First-principles data

| compound | case | functional | remark | IAO partial charge on O in the ground state [e] |
|---|---|---|---|---|
| 4H-SiC(11-20)/SiO2 interface structure | O atom (bonded to 3 Si at 1.75 to 1.85 Å; 4.2 Å from the defect's centre; 0.6 Å into the amorphous SiO2 from the interface) at an O vacancy (charge +2; 1.7 Å into the amorphous SiO2 from the interface) in a stack | HSE06 | one small model of the interface; a bond of the stack has broken | -0.82 |
| HfSiO4 on Si(001) | O atom (bonded to 1 Si at 1.62 Å and 1 Hf at 1.94 Å with an angle of 178°; 2.1 Å from the defect's centre; 0.5 Å into the amorphous HfSiO4 from the interface) at an O vacancy (charge 0; 0.4 Å into the amorphous HfSiO4 from the interface) in a stack | HSE06 | one small model of the interface | -0.81 |